{"compound": "UAgLi2Cl8", "space_group": "P-1, #2", "method": "r²SCAN+U", "4d-projected electron count per Ag site in the occupied bands": 9.9, "VBM-referenced center of mass of the occupied Ag 4d partial DOS [eV]": -1.68, "6d-projected electron count per U site in the occupied bands": 2.4, "5f-projected electron count per U site in the occupied bands": 2.6, "VBM-referenced center of mass of the occupied U 5f partial DOS [eV]": -2.12, "3p-projected electron count per Cl site in the occupied bands": 5.4}
{"compound": "Ga3V4Ta2N3", "space_group": "C2/c, #15", "method": "r2SCAN meta-GGA", "5d-projected electron count per Ta site in the occupied bands": 3.6, "band center ε_5d − E_F of occupied Ta states [eV]": -3.73, "3d-projected electron count per V site in the occupied bands": 3.8, "band center ε_3d − E_F of occupied V states [eV]": -2.50, "4s-projected electron count per Ga site in the occupied bands": 1.1, "band center ε_4s − E_F of occupied Ga states [eV]": -7.17}
{"compound": "Ga4Rh2NiSr", "space_group": "R-3m, #166", "method": "r2SCAN meta-GGA", "4p-projected electron count per Ga site in the occupied bands": 2.2, "band center ε_4p − E_F of occupied Ga states [eV]": -3.44}
{"compound": "LaNi2Ge2", "space_group": "I4/mmm", "method": "r2SCAN meta-GGA", "4s-projected electron count per Ge site in the occupied bands": 1.4, "band center ε_4s − E_F of occupied Ge states [eV]": -8.98, "4p-projected electron count per Ge site in the occupied bands": 3.0, "band center ε_4p − E_F of occupied Ge states [eV]": -3.17}
{"compound": "HgCuTlS2", "space_group": "P2/c, #13", "method": "r²SCAN+rVV10", "6s-projected electron count per Tl site in the occupied bands": 1.9, "VBM-referenced center of mass of the occupied Tl 6s partial DOS [eV]": -4.89, "6p-projected electron count per Tl site in the occupied bands": 1.0, "3d-projected electron count per Cu site in the occupied bands": 9.7, "VBM-referenced center of mass of the occupied Cu 3d partial DOS [eV]": -2.53, "5d-projected electron count per Hg site in the occupied bands": 9.9}
{"compound": "Pd6Ba2BP", "space_group": "R-3m, #166", "method": "r2SCAN meta-GGA", "5p-projected electron count per Ba site in the occupied bands": 6.0, "band center ε_5p − E_F of occupied Ba states [eV]": -13.48, "4d-projected electron count per Pd site in the occupied bands": 9.4, "band center ε_4d − E_F of occupied Pd states [eV]": -3.06, "2p-projected electron count per B site in the occupied bands": 2.5, "band center ε_2p − E_F of occupied B states [eV]": -3.93}
{"compound": "La2AuGe3", "space_group": "Fmmm", "method": "r2SCAN meta-GGA", "5d-projected electron count per La site in the occupied bands": 2.2, "band center ε_5d − E_F of occupied La states [eV]": -2.40, "4f-projected electron count per La site in the occupied bands": 0.2, "band center ε_4f − E_F of occupied La states [eV]": -2.07, "5d-projected electron count per Au site in the occupied bands": 9.5, "band center ε_5d − E_F of occupied Au states [eV]": -5.60}
{"compound": "Mn4Ge2CN", "space_group": "P-3m1", "method": "r2SCAN meta-GGA", "3d-projected electron count per Mn site in the occupied bands": 5.5, "band center ε_3d − E_F of occupied Mn states [eV]": -3.16, "4s-projected electron count per Ge site in the occupied bands": 1.6, "band center ε_4s − E_F of occupied Ge states [eV]": -8.98, "4p-projected electron count per Ge site in the occupied bands": 2.9, "band center ε_4p − E_F of occupied Ge states [eV]": -3.95}
{"compound": "C36 TiCo2", "space_group": "P63/mmc", "method": "r2SCAN meta-GGA", "3d-projected electron count per Ti site in the occupied bands": 2.9, "band center ε_3d − E_F of occupied Ti states [eV]": -2.20, "3d-projected electron count per Co site in the occupied bands": 7.8, "band center ε_3d − E_F of occupied Co states [eV]": -2.86}
{"compound": "double perovskite OsScBa2O6", "method": "r2SCAN meta-GGA", "2p-projected electron count per O site in the occupied bands": 5.1, "VBM-referenced center of mass of the occupied O 2p partial DOS [eV]": -3.60}
{"compound": "GaCu5La6", "space_group": "Cmmm, #65", "method": "r2SCAN meta-GGA", "4s-projected electron count per Ga site in the occupied bands": 1.2, "band center ε_4s − E_F of occupied Ga states [eV]": -6.01, "4p-projected electron count per Ga site in the occupied bands": 2.1, "band center ε_4p − E_F of occupied Ga states [eV]": -1.47}
{"compound": "B20 PtAl", "space_group": "P213", "method": "r2SCAN meta-GGA", "5d-projected electron count per Pt site in the occupied bands": 9.1, "band center ε_5d − E_F of occupied Pt states [eV]": -3.98, "3p-projected electron count per Al site in the occupied bands": 2.2, "band center ε_3p − E_F of occupied Al states [eV]": -4.60}